First-principles data

We ran CHGNet 0.3.0 (machine-learned potential) on ε-FeSi in P2<sub>1</sub>3 and found that its V/N is 10.9 Å³/atom.
We ran SevenNet-l3i5+D3(BJ) (machine-learned potential) on MgCd3Zn2Te6 in P3m1 (-2% biaxial strain in the (0001) plane) and found that its strain energy is 5.965 meV/atom and its avg. in-plane stress (+ = tension) is -1.513 GPa.
When Hf<sub>3</sub>SnO<sub>8</sub> in I-42m is calculated with DFT-PBEsol, the electron band mass is 0.67 mₑ.
We ran PET-OMat-S+D3(BJ) (machine-learned potential) on MgScSe<sub>2</sub>I in P2/m and found that its lowest zone-centre optic mode frequency (negative when imaginary) is -104.3 cm^-1.
When B1 MgO is calculated with HSE06@PBE, the calculated VBM–CBM gap is 6.52 eV. When it is measured, the band gap is 8.0 eV (NaCl type).
When RuCo<sub>3</sub>GeSi<sub>3</sub> in R3 is calculated with DFT (LDA), the D(E) averaged from about 0.2 eV below to about 0.2 eV above E<sub>F</sub> is 0.711 states/eV per atom, the spin polarization near the Fermi level is -20.77 % and the maximum atom-resolved spin moment is 0.196 μ_B.
We ran PBE+D3(BJ) on Ti<sub>2</sub>N<sub>2</sub>ClBr in Pmm2 (+1.5% biaxial strain parallel to (001)) and found that its V/N is 17.6 Å³/atom.
When fluorite-type CoSi<sub>2</sub> is calculated with GFN1-xTB (tight binding), the lowest zone-centre optic mode frequency (negative when imaginary) is 307.2 cm^-1.
When SbAlPAs in Pmm2 is calculated with DFT-PBE (remark: doubtful), the average Fermi velocity is 6.239 10⁵ m/s.
We ran PBE+D3(BJ) on Hf2S3Se in P3m1 (at 8 GPa) and found that its V/N is 19.4 Å³/atom.
When purple plague (AuAl<sub>2</sub>) in Fm-3m is calculated with DFT-PBEsol, the bulk modulus K is 115 GPa.
When rocksalt ZrC in Fm-3m is calculated with DFT-PBEsol, the bulk modulus K is 237 GPa. Measurements on it find a bulk modulus of 206 GPa (298 K).
When Mn<sub>2</sub>OSe in R-3m is calculated with DFT-PBEsol, the D(E) averaged from about 0.2 eV below to about 0.2 eV above E<sub>F</sub> is 0.454 states/eV per atom, the average Fermi velocity is 3.660 10⁵ m/s, the spin polarization near the Fermi level is 3.25 % and the maximum atom-resolved spin moment is 3.766 μ_B.
We ran DFT-r2SCAN on Sr2ZnWO6 in Fm-3m and found that its ΔH<sub>f</sub> is -2.72 eV atom⁻¹.
When Rb2CaH4 in I4/mmm (-2% biaxial strain in the (110) plane) is calculated with DFT-r2SCAN, the m<sub>h</sub>* (harmonic average over directions) is 1.573 mₑ, the strain energy is 2.614 meV/atom and the avg. in-plane stress (+ = tension) is -0.926 GPa.
When AgCuAl<sub>4</sub> in P4/mmm is calculated with revPBE, the calculated VBM–CBM gap is 0.00 eV.
When Ga2Al2PAs3 in Cm (-2% uniaxial strain along [100]) is calculated with HSE06@PBE, the calculated VBM–CBM gap is 1.64 eV.
We ran DFT-PBEsol on BaCoOSe in Cmcm (+1.2% biaxial strain parallel to (001)) and found that its D(E) averaged from about 0.2 eV below to about 0.2 eV above E<sub>F</sub> is 0.582 states/eV per atom, its spin polarization near the Fermi level is -62.93 %, its maximum atom-resolved spin moment is 2.260 μ_B, its strain energy is 2.438 meV/atom and its avg. in-plane stress (+ = tension) is 1.718 GPa.
We ran DFT-HSE06 on Cu<sub>2</sub>InAlO<sub>4</sub> in P2/m (-1.6% biaxial strain parallel to (001)) and found that its calculated VBM–CBM gap is 2.41 eV.
We ran SevenNet-l3i5 (machine-learned potential) on HfV<sub>2</sub>W<sub>3</sub> in Cmmm (remark: without LO-TO splitting) and found that its highest-frequency Γ mode without LO–TO splitting is 291 cm^-1.
We ran DFT (LDA) on Sn<sub>5</sub>ZnO<sub>6</sub> in Cm and found that its m<sub>h</sub>* (harmonic average over directions) is 0.933 mₑ.
When a two-dimensional (2D) nanosheet of GeSb<sub>2</sub>Se<sub>4</sub> is calculated with DFT (LDA) (remark: doubtful), the ionization potential (IP) is 5.62 eV.
When Ga3Al2P5 in I-4m2 is calculated with PBE0, the calculated minimum direct band gap is 2.921 eV.
When AlBN<sub>2</sub> in Pmm2 (at 4 GPa) is calculated with HSE06@PBE, the calculated minimum direct band gap is 3.977 eV.